Relaxed structures from a DFT study of interstitial H at the coincidence interface of B20 CoSi(001) with Ti-terminated TiN(111)

They can include metastable forms and reference structures, such as a clean host or a free molecule. Learned potentials proposed many of the starting structures, and made any amorphous part.

A periodic cell (Co72HN45Si72Ti60), relaxed in r2SCAN with the first 54 atoms held:
250
Lattice="8.7644 0 0 -4.3822 13.1466 0 -0.7296 0.1152 23.0593" pbc="T T T"
N 1.45 0.997 18.618
N 7.294 0.954 18.637
N 2.917 3.534 18.581
N 0.014 3.611 18.566
N 5.823 3.569 18.634
N -1.472 6.168 18.585
N 1.44 6.208 18.599
N 4.365 6.162 18.616
N 4.38 0.949 18.683
N -2.945 8.817 18.679
N -0.006 8.824 18.674
N 2.901 8.774 18.662
N -1.475 11.44 18.699
N -4.361 11.509 18.673
N 1.457 11.472 18.734
Ti 2.895 5.268 19.647
Ti -1.435 2.768 19.661
Ti -1.472 7.897 19.737
Ti 2.973 10.552 19.706
Ti 0.004 0.122 19.779
Ti 2.877 0.099 19.753
Ti 4.371 2.693 19.843
Ti 1.453 2.789 19.82
Ti 5.835 5.296 19.815
Ti -0.015 5.352 19.8
Ti 4.337 7.865 19.83
Ti -2.953 10.542 19.849
Ti 1.444 7.903 19.906
Ti -0.01 10.596 19.942
Ti 1.472 13.241 19.915
Co -0.924 4.048 21.729
Co 3.558 4.154 21.725
Si 2.731 1.835 21.796
Si -1.687 6.347 21.818
Si 2.69 6.474 21.803
Si 6.923 1.785 21.872
Co -0.784 8.612 21.863
Co 3.519 8.699 21.856
Co -0.718 12.825 21.891
Co 3.406 12.785 21.879
Si -1.666 10.73 22
Si 2.469 10.727 22.034
Si 1.313 4.169 22.196
Si -3.056 12.839 22.184
Si 5.69 4.057 22.405
Si -3.041 8.518 22.393
Co 0.435 1.923 22.494
Co 0.453 6.366 22.608
Co 4.849 6.366 22.59
Si 1.326 8.508 22.609
Co 4.795 1.92 22.721
Co -3.926 10.729 22.677
Si 1.307 12.811 22.71
Co 0.402 10.696 22.89
Co -1.031 5.256 0.845
Co 3.334 5.262 0.804
Co 3.311 0.84 0.854
Co 7.762 0.88 0.943
Si -0.129 3.105 0.878
Si 4.19 3.127 0.888
Si -0.157 7.5 0.948
Si 4.249 7.519 0.932
Co -1.061 9.617 0.975
Co 3.351 9.653 1.014
Si 4.255 11.872 1.022
Si -0.194 11.888 1.052
Si 1.21 0.919 1.695
Si 1.214 5.29 1.67
Si 5.588 5.299 1.666
Si 5.575 0.929 1.779
Co 2.08 3.05 1.761
Co 6.482 3.06 1.78
Co -2.3 7.443 1.805
Co 2.094 7.44 1.811
Si -3.177 9.69 1.771
Si 1.205 9.674 1.864
Co -2.307 11.829 1.873
Co 2.092 11.834 1.905
Co -0.109 3.985 3.036
Co 4.266 3.989 3.028
Si 3.381 1.749 3.117
Si 7.785 1.756 3.139
Si -0.984 6.116 3.096
Si 3.404 6.121 3.09
Co -0.125 8.351 3.113
Co 4.272 8.365 3.104
Co -0.122 12.766 3.141
Co 4.279 12.768 3.134
Si -0.995 10.51 3.194
Si 3.41 10.522 3.208
Si 2.023 3.937 3.897
Si 6.411 3.939 3.904
Co 1.159 1.795 3.998
Co 5.532 1.795 3.997
Co 1.151 6.179 3.964
Co 5.534 6.176 3.961
Si -2.35 8.32 3.958
Si 2.035 8.318 3.966
Si -2.365 12.706 3.992
Si 2.025 12.707 4.008
Co -3.223 10.565 4.051
Co 1.149 10.566 4.059
Co -1.033 5.261 5.237
Co 3.339 5.259 5.223
Co 3.337 0.878 5.29
Co 7.737 0.883 5.295
Si -0.169 3.117 5.297
Si 4.209 3.115 5.276
Si -0.163 7.503 5.331
Si 4.229 7.511 5.316
Co -1.042 9.648 5.326
Co 3.346 9.65 5.324
Si -0.17 11.882 5.387
Si 4.223 11.888 5.389
Si 1.196 5.315 6.09
Si 5.601 5.304 6.077
Si 1.191 0.927 6.171
Si 5.593 0.919 6.152
Co 2.07 3.056 6.152
Co 6.47 3.053 6.153
Co -2.304 7.461 6.182
Co 2.069 7.477 6.174
Si -3.168 9.705 6.194
Si 1.206 9.709 6.196
Co -2.308 11.835 6.263
Co 2.084 11.838 6.253
Co -0.118 3.997 7.411
Co 4.283 3.993 7.373
Si 3.399 6.154 7.416
Si 3.383 1.74 7.507
Si -0.99 6.134 7.516
Co -0.112 8.381 7.484
Co 4.287 8.388 7.475
Co -0.09 12.759 7.511
Co 4.274 12.773 7.529
Si 7.787 1.758 7.598
Si -0.985 10.524 7.626
Si 3.408 10.536 7.62
Si 1.992 3.943 8.229
Co 5.576 1.788 8.344
Si 6.446 3.949 8.267
Co 1.128 6.216 8.304
Co 5.542 6.171 8.274
Si 2.035 8.329 8.339
Co 1.116 1.837 8.447
Si -2.325 8.303 8.358
Co 1.162 10.569 8.448
Si -2.383 12.694 8.406
Si 2.066 12.716 8.416
Co -3.238 10.56 8.489
Co 3.321 5.253 9.446
Co 3.339 0.866 9.63
Si 4.235 3.127 9.595
Co -1.014 5.209 9.672
Si 4.245 7.432 9.735
Co 3.376 9.573 9.739
Co -0.996 9.571 9.765
Co 7.743 0.864 9.863
Si -0.125 7.423 9.953
Si -0.15 11.877 9.953
Si -0.144 3.103 10.214
Si 4.237 11.766 10.157
Si 1.243 5.236 10.333
Si 5.378 5.213 10.319
Co 2.196 3.124 10.409
Si 5.466 1.009 10.487
Co 6.315 3.159 10.475
Co -2.331 7.235 10.496
Co 2.138 7.337 10.485
Si -3.156 9.459 10.55
Si 1.237 9.588 10.536
Si 1.275 0.955 10.564
Co -2.283 11.777 10.63
Co 2.001 11.888 10.628
H 2.877 3.534 11.77
Ti 2.904 5.342 12.42
Ti 2.909 0.073 12.524
Ti 4.409 2.666 12.467
Ti -0.034 5.371 12.502
Ti 4.367 8.021 12.45
Ti -1.505 8.053 12.529
Ti -0.011 10.627 12.54
Ti -4.395 13.134 12.529
Ti 7.304 2.648 12.582
Ti 1.395 2.652 12.635
Ti 1.448 8.027 12.62
Ti 2.907 10.574 12.562
Ti 5.894 5.365 12.653
Ti -2.946 10.656 12.708
Ti 1.487 13.156 12.699
N 4.386 4.455 13.647
N -0.025 1.77 13.746
N 2.924 1.822 13.684
N 5.839 1.812 13.74
N -1.443 4.411 13.684
N 1.448 4.481 13.661
N -0.025 7.103 13.677
N 2.916 7.106 13.686
N 5.823 7.147 13.696
N -1.478 9.758 13.738
N -0.016 12.353 13.73
N 4.359 9.715 13.757
N 1.45 9.758 13.775
N 2.929 12.308 13.792
N -2.926 12.386 13.776
Ti 1.459 0.948 14.939
Ti 4.361 0.957 14.947
Ti -0.02 3.599 14.926
Ti 2.931 3.591 14.873
Ti 5.833 3.559 14.893
Ti -1.471 6.211 14.903
Ti 1.455 6.201 14.865
Ti 4.358 6.211 14.872
Ti -2.936 8.836 14.942
Ti -0.025 8.847 14.937
Ti 2.916 8.836 14.94
Ti 7.312 0.94 14.961
Ti 1.437 11.45 14.966
Ti -1.444 11.477 14.963
Ti 4.359 11.479 14.993
N -0.008 5.347 16.146
N 2.915 5.336 16.126
N 5.827 5.338 16.143
N 1.464 2.712 16.157
N 4.373 2.702 16.152
N 7.289 2.704 16.161
N -1.476 7.961 16.181
N 1.443 7.967 16.182
N 4.369 7.956 16.173
N -2.925 10.586 16.22
N -0.012 10.583 16.227
N 2.908 10.575 16.215
N -4.387 13.217 16.206
N -1.456 13.212 16.204
N 1.442 13.209 16.216
Ti 0.008 1.825 17.406
Ti 2.916 1.831 17.42
Ti 5.823 1.815 17.422
Ti 1.442 4.446 17.358
Ti 4.392 4.443 17.398
Ti -1.48 4.47 17.403
Ti -0.003 7.083 17.415
Ti 2.904 7.089 17.414
Ti 5.818 7.078 17.424
Ti -2.932 12.326 17.431
Ti -1.467 9.723 17.483
Ti 1.436 9.718 17.484
Ti 4.374 9.706 17.468
Ti 0.005 12.329 17.508
Ti 2.905 12.353 17.475

A slab (Co72HN45Si72Ti60, net moment 8.3 μB), relaxed in r2SCAN with the first 54 atoms held:
250
Lattice="8.7644 0 0 -4.3822 13.1466 0 0 0 34.04" pbc="T T F"
N 2.917 3.534 12.516
N 0.014 3.611 12.501
N -1.472 6.168 12.519
N 1.44 6.208 12.533
N 4.38 0.949 12.618
N 1.45 0.997 12.553
N 7.294 0.954 12.572
N 5.823 3.569 12.569
N 4.365 6.162 12.551
N -0.006 8.824 12.609
N 2.901 8.774 12.597
N 5.819 8.817 12.614
N -1.475 11.44 12.634
N 4.403 11.509 12.608
N 1.457 11.472 12.668
Ti 7.329 2.768 13.596
Ti 2.895 5.268 13.582
Ti 2.973 10.552 13.641
Ti 0.004 0.122 13.714
Ti 2.877 0.099 13.688
Ti -0.015 5.352 13.735
Ti -1.472 7.897 13.672
Ti 5.854 0.094 13.85
Ti 4.371 2.693 13.777
Ti 1.453 2.789 13.754
Ti 5.835 5.296 13.75
Ti 1.444 7.903 13.841
Ti 4.337 7.865 13.765
Ti -2.953 10.542 13.784
Ti -0.01 10.596 13.877
Si 2.731 1.835 15.731
Co -0.924 4.048 15.664
Co 3.558 4.154 15.66
Si 2.69 6.474 15.738
Si 6.923 1.785 15.807
Si -1.687 6.347 15.753
Co -0.784 8.612 15.798
Co 3.519 8.699 15.791
Co -0.718 12.825 15.825
Co 3.406 12.785 15.813
Si -1.666 10.73 15.935
Si 2.469 10.727 15.968
Si 1.313 4.169 16.13
Si -3.056 12.839 16.119
Si 5.69 4.057 16.34
Si 5.723 8.518 16.328
Co 0.435 1.923 16.429
Co 0.453 6.366 16.543
Co 4.849 6.366 16.525
Si 1.326 8.508 16.544
Co 4.838 10.729 16.612
Si 1.307 12.811 16.645
Co 4.795 1.92 16.656
Co 0.402 10.696 16.824
H 2.912 3.619 5.514
Ti -0.007 0.083 6.526
Ti 2.912 0.075 6.528
Ti 5.831 0.085 6.528
Ti 1.463 2.723 6.511
Ti 4.361 2.722 6.512
Ti 7.296 2.717 6.516
Ti 2.912 5.34 6.504
Ti -0.016 5.367 6.502
Ti 5.84 5.37 6.506
Ti -1.47 7.991 6.519
Ti 1.451 7.986 6.524
Ti 4.372 7.985 6.524
Ti -2.931 10.608 6.528
Ti -0.011 10.606 6.531
Ti 2.913 10.611 6.531
N -0.019 1.826 7.634
N 2.916 1.829 7.636
N 5.842 1.825 7.637
N -1.473 4.469 7.623
N 1.451 4.47 7.625
N 4.376 4.47 7.625
N -0.011 7.107 7.643
N 2.912 7.115 7.639
N 5.833 7.108 7.645
N -1.471 9.73 7.66
N 1.452 9.729 7.66
N 4.37 9.727 7.658
N -2.928 12.35 7.658
N -0.009 12.35 7.66
N 2.91 12.352 7.656
Ti -0.013 3.578 8.831
Ti 2.918 3.579 8.847
Ti 5.832 3.571 8.833
Ti -1.471 6.214 8.849
Ti 1.457 6.215 8.831
Ti 4.366 6.212 8.838
Ti 4.374 0.948 8.862
Ti 1.453 0.956 8.853
Ti 7.293 0.951 8.856
Ti -2.93 8.848 8.874
Ti -0.01 8.847 8.873
Ti 2.909 8.844 8.873
Ti -1.464 11.472 8.885
Ti 1.449 11.469 8.881
Ti 4.373 11.471 8.872
N -0.009 0.074 10.124
N 2.92 0.065 10.125
N 5.829 0.068 10.136
N 1.456 2.703 10.093
N 4.379 2.697 10.098
N 7.291 2.704 10.094
N -0.008 5.344 10.09
N 2.915 5.334 10.085
N 5.829 5.336 10.09
N -1.475 7.966 10.121
N 1.448 7.972 10.124
N 4.372 7.967 10.119
N -2.929 10.591 10.139
N 2.908 10.588 10.141
N -0.009 10.59 10.151
Ti 0.006 1.829 11.34
Ti 1.437 4.448 11.305
Ti 4.393 4.443 11.346
Ti -1.482 4.471 11.341
Ti 2.917 1.824 11.357
Ti 5.827 1.812 11.358
Ti -0.004 7.092 11.362
Ti 2.906 7.094 11.362
Ti 5.819 7.078 11.368
Ti -1.464 9.723 11.417
Ti 1.437 9.722 11.421
Ti 4.372 9.715 11.395
Ti -2.937 12.325 11.365
Ti 0.008 12.326 11.438
Ti 2.908 12.354 11.4
Co 2.559 0.958 17.848
Co -1.782 5.374 17.844
Co 2.593 5.376 17.804
Co 7.019 0.998 17.944
Si -0.875 3.223 17.88
Si 3.455 3.244 17.884
Si -0.892 7.61 17.942
Si 3.506 7.627 17.928
Co -1.811 9.732 17.966
Co 2.615 9.761 18.011
Si -0.923 12.005 18.041
Si 3.509 11.985 18.012
Si 0.465 1.039 18.705
Si 0.474 5.404 18.676
Si 4.842 5.405 18.677
Si 4.835 1.047 18.78
Co 1.345 3.16 18.759
Co 5.74 3.175 18.788
Co 1.358 7.539 18.812
Co 5.729 7.533 18.801
Si 4.842 9.793 18.774
Si 0.469 9.78 18.858
Co -3.041 11.93 18.859
Co 1.355 11.947 18.903
Co -0.843 4.101 20.045
Co 3.521 4.099 20.038
Si 2.643 1.868 20.125
Si 7.047 1.875 20.143
Si -1.723 6.219 20.118
Si 2.663 6.223 20.113
Co -0.863 8.45 20.109
Co 3.536 8.457 20.106
Co -0.87 12.882 20.125
Co 3.545 12.879 20.124
Si -1.733 10.612 20.186
Si 2.669 10.622 20.197
Si 1.29 4.048 20.925
Si 5.669 4.051 20.927
Co 0.422 1.917 21.005
Co 4.791 1.917 21.004
Co 0.418 6.274 20.99
Co 4.796 6.272 20.985
Si 1.294 8.408 20.974
Si 5.672 8.41 20.965
Co 0.41 10.666 21.047
Co 4.801 10.666 21.037
Si -3.101 12.819 20.985
Si 1.281 12.822 20.998
Co 2.602 0.998 22.291
Co 6.987 0.998 22.29
Si -0.902 3.233 22.324
Si 3.475 3.233 22.323
Co -1.778 5.36 22.272
Co 2.604 5.361 22.271
Si -0.902 7.592 22.341
Si 3.484 7.593 22.34
Co -1.782 9.737 22.307
Co 2.604 9.738 22.307
Si -0.91 11.993 22.36
Si 3.48 11.994 22.358
Si 0.468 5.412 23.137
Si 4.849 5.412 23.137
Si 0.464 1.042 23.152
Si 4.845 1.044 23.153
Co 1.336 3.181 23.198
Co 5.718 3.181 23.195
Co 1.335 7.551 23.21
Co 5.717 7.551 23.209
Si 0.468 9.793 23.169
Si 4.85 9.794 23.166
Co -3.048 11.945 23.223
Co 1.335 11.945 23.222
Co -0.844 4.105 24.475
Co 3.537 4.106 24.474
Si -1.734 6.238 24.547
Si 2.648 6.239 24.548
Co -0.844 8.48 24.488
Co 3.538 8.481 24.488
Co -0.845 12.875 24.491
Co 3.538 12.874 24.491
Si 2.645 1.867 24.553
Si 7.028 1.867 24.552
Si -1.735 10.624 24.563
Si 2.648 10.625 24.562
Co 0.399 1.89 25.377
Co 4.781 1.89 25.376
Si 1.28 4.041 25.362
Si 5.662 4.041 25.36
Co 0.399 6.266 25.373
Co 4.782 6.265 25.372
Si 1.282 8.418 25.371
Si 5.664 8.418 25.371
Co 0.399 10.649 25.385
Co 4.782 10.649 25.386
Si -3.103 12.807 25.375
Si 1.28 12.807 25.375
Co 2.64 0.958 26.657
Co 7.022 0.958 26.656
Co -1.741 5.334 26.65
Co 2.641 5.335 26.65
Co -1.741 9.716 26.661
Co 2.641 9.716 26.661
Si -0.87 3.192 26.917
Si 3.513 3.192 26.917
Si -0.869 7.568 26.918
Si 3.514 7.568 26.918
Si -0.871 11.956 26.923
Si 3.511 11.956 26.922
Si 0.498 0.959 27.541
Si 4.88 0.959 27.541
Co 1.319 3.132 27.491
Co 5.701 3.132 27.49
Si 0.499 5.338 27.535
Si 4.881 5.337 27.535
Co 1.32 7.509 27.494
Co 5.702 7.509 27.494
Si 0.5 9.717 27.545
Si 4.882 9.717 27.545
Co -3.065 11.895 27.498
Co 1.317 11.895 27.498

A slab (Co72HN45Si72Ti60, net moment 8.4 μB), relaxed in r2SCAN with the first 54 atoms held:
250
Lattice="8.7644 0 0 -4.3822 13.1466 0 0 0 34.04" pbc="T T F"
N 2.917 3.534 12.516
N 0.014 3.611 12.501
N -1.472 6.168 12.519
N 1.44 6.208 12.533
N 4.38 0.949 12.618
N 1.45 0.997 12.553
N 7.294 0.954 12.572
N 5.823 3.569 12.569
N 4.365 6.162 12.551
N -0.006 8.824 12.609
N 2.901 8.774 12.597
N 5.819 8.817 12.614
N -1.475 11.44 12.634
N 4.403 11.509 12.608
N 1.457 11.472 12.668
Ti 7.329 2.768 13.596
Ti 2.895 5.268 13.582
Ti 2.973 10.552 13.641
Ti 0.004 0.122 13.714
Ti 2.877 0.099 13.688
Ti -0.015 5.352 13.735
Ti -1.472 7.897 13.672
Ti 5.854 0.094 13.85
Ti 4.371 2.693 13.777
Ti 1.453 2.789 13.754
Ti 5.835 5.296 13.75
Ti 1.444 7.903 13.841
Ti 4.337 7.865 13.765
Ti -2.953 10.542 13.784
Ti -0.01 10.596 13.877
Si 2.731 1.835 15.731
Co -0.924 4.048 15.664
Co 3.558 4.154 15.66
Si 2.69 6.474 15.738
Si 6.923 1.785 15.807
Si -1.687 6.347 15.753
Co -0.784 8.612 15.798
Co 3.519 8.699 15.791
Co -0.718 12.825 15.825
Co 3.406 12.785 15.813
Si -1.666 10.73 15.935
Si 2.469 10.727 15.968
Si 1.313 4.169 16.13
Si -3.056 12.839 16.119
Si 5.69 4.057 16.34
Si 5.723 8.518 16.328
Co 0.435 1.923 16.429
Co 0.453 6.366 16.543
Co 4.849 6.366 16.525
Si 1.326 8.508 16.544
Co 4.838 10.729 16.612
Si 1.307 12.811 16.645
Co 4.795 1.92 16.656
Co 0.402 10.696 16.824
H -1.47 9.727 5.374
Ti -0.005 0.067 6.525
Ti 2.912 0.077 6.529
Ti 5.83 0.067 6.527
Ti 1.451 2.716 6.504
Ti 4.373 2.716 6.506
Ti 7.296 2.72 6.508
Ti -0.015 5.37 6.502
Ti 2.911 5.354 6.502
Ti 5.84 5.372 6.506
Ti -1.471 8.032 6.513
Ti 1.449 7.992 6.52
Ti 4.375 7.991 6.521
Ti -2.895 10.585 6.521
Ti -0.046 10.586 6.523
Ti 2.912 10.609 6.534
N -0.011 1.827 7.628
N 2.916 1.828 7.634
N 5.834 1.827 7.631
N -1.472 4.471 7.621
N 1.45 4.47 7.62
N 4.376 4.47 7.62
N -0.013 7.109 7.636
N 2.913 7.105 7.636
N 5.836 7.11 7.639
N -1.47 9.733 7.729
N 1.449 9.734 7.654
N 4.373 9.732 7.652
N -2.927 12.345 7.654
N -0.009 12.345 7.657
N 2.911 12.347 7.657
Ti -0.013 3.582 8.831
Ti 2.918 3.579 8.836
Ti 5.832 3.576 8.833
Ti -1.471 6.216 8.845
Ti 1.454 6.214 8.832
Ti 4.37 6.211 8.839
Ti 4.374 0.947 8.86
Ti 7.293 0.95 8.854
Ti 1.453 0.954 8.851
Ti -2.941 8.841 8.883
Ti 0.001 8.839 8.883
Ti 2.91 8.844 8.867
Ti -1.464 11.484 8.893
Ti 1.45 11.467 8.881
Ti 4.374 11.469 8.873
N -0.009 0.073 10.122
N 2.921 0.067 10.127
N 5.829 0.067 10.134
N 1.456 2.703 10.091
N 4.379 2.697 10.095
N 7.291 2.704 10.092
N -0.01 5.346 10.089
N 2.915 5.333 10.082
N 5.83 5.338 10.09
N -1.475 7.966 10.122
N 1.45 7.97 10.125
N 4.37 7.965 10.12
N -2.93 10.591 10.142
N 2.908 10.588 10.139
N -0.008 10.59 10.154
Ti 0.006 1.829 11.338
Ti 1.438 4.447 11.304
Ti 4.393 4.442 11.345
Ti -1.482 4.47 11.339
Ti 2.917 1.824 11.354
Ti 5.827 1.812 11.357
Ti -0.005 7.091 11.364
Ti 2.906 7.095 11.359
Ti 5.819 7.077 11.37
Ti -1.464 9.723 11.417
Ti 1.438 9.723 11.423
Ti 4.371 9.716 11.397
Ti -2.938 12.326 11.368
Ti 0.009 12.326 11.439
Ti 2.908 12.356 11.4
Co 2.559 0.958 17.848
Co -1.782 5.374 17.844
Co 2.593 5.376 17.804
Co 7.019 0.998 17.944
Si -0.875 3.223 17.88
Si 3.455 3.244 17.884
Si -0.892 7.61 17.942
Si 3.506 7.627 17.928
Co -1.811 9.732 17.966
Co 2.615 9.761 18.011
Si -0.923 12.005 18.041
Si 3.509 11.986 18.012
Si 0.465 1.039 18.705
Si 0.474 5.404 18.676
Si 4.842 5.405 18.677
Si 4.835 1.047 18.78
Co 1.345 3.16 18.759
Co 5.74 3.175 18.788
Co 1.358 7.539 18.812
Co 5.729 7.533 18.801
Si 4.842 9.793 18.774
Si 0.469 9.78 18.858
Co -3.042 11.93 18.859
Co 1.355 11.947 18.903
Co -0.843 4.101 20.045
Co 3.521 4.099 20.038
Si 2.643 1.868 20.125
Si 7.047 1.875 20.143
Si -1.723 6.219 20.118
Si 2.663 6.223 20.113
Co -0.863 8.45 20.109
Co 3.536 8.457 20.106
Co -0.87 12.882 20.125
Co 3.545 12.879 20.124
Si -1.733 10.612 20.186
Si 2.669 10.622 20.197
Si 1.29 4.048 20.925
Si 5.669 4.051 20.927
Co 0.422 1.917 21.005
Co 4.791 1.917 21.004
Co 0.418 6.274 20.99
Co 4.796 6.272 20.985
Si 1.294 8.408 20.974
Si 5.672 8.41 20.965
Co 0.41 10.666 21.047
Co 4.801 10.666 21.037
Si -3.101 12.819 20.985
Si 1.281 12.822 20.998
Co 2.601 0.998 22.291
Co 6.987 0.998 22.29
Si -0.902 3.233 22.324
Si 3.475 3.233 22.323
Co -1.778 5.36 22.272
Co 2.604 5.361 22.271
Si -0.902 7.592 22.341
Si 3.484 7.594 22.34
Co -1.782 9.737 22.307
Co 2.604 9.738 22.307
Si -0.91 11.993 22.36
Si 3.48 11.994 22.358
Si 0.467 5.412 23.137
Si 4.849 5.413 23.137
Si 0.464 1.043 23.152
Si 4.845 1.044 23.153
Co 1.336 3.181 23.198
Co 5.718 3.182 23.195
Co 1.335 7.551 23.21
Co 5.717 7.551 23.209
Si 0.467 9.793 23.169
Si 4.85 9.794 23.166
Co -3.048 11.945 23.223
Co 1.335 11.946 23.222
Co -0.844 4.105 24.475
Co 3.537 4.106 24.474
Si -1.734 6.238 24.548
Si 2.648 6.239 24.548
Co -0.844 8.481 24.488
Co 3.538 8.481 24.488
Co -0.845 12.875 24.491
Co 3.538 12.874 24.491
Si 2.645 1.867 24.553
Si 7.028 1.867 24.552
Si -1.735 10.625 24.563
Si 2.648 10.625 24.562
Co 0.399 1.89 25.377
Co 4.781 1.89 25.376
Si 1.28 4.041 25.362
Si 5.662 4.041 25.36
Co 0.399 6.266 25.373
Co 4.782 6.266 25.372
Si 1.282 8.419 25.371
Si 5.664 8.419 25.371
Co 0.399 10.649 25.385
Co 4.782 10.649 25.386
Si -3.103 12.807 25.375
Si 1.28 12.807 25.375
Co 2.64 0.958 26.657
Co 7.022 0.958 26.656
Co -1.741 5.335 26.65
Co 2.641 5.335 26.65
Co -1.741 9.716 26.661
Co 2.641 9.716 26.661
Si -0.87 3.192 26.917
Si 3.513 3.192 26.917
Si -0.869 7.568 26.918
Si 3.514 7.569 26.918
Si -0.871 11.956 26.923
Si 3.511 11.957 26.922
Si 0.498 0.96 27.541
Si 4.88 0.96 27.541
Co 1.319 3.132 27.491
Co 5.701 3.132 27.49
Si 0.499 5.338 27.535
Si 4.881 5.338 27.535
Co 1.319 7.509 27.494
Co 5.701 7.509 27.494
Si 0.499 9.717 27.544
Si 4.882 9.718 27.545
Co -3.065 11.895 27.498
Co 1.317 11.895 27.498
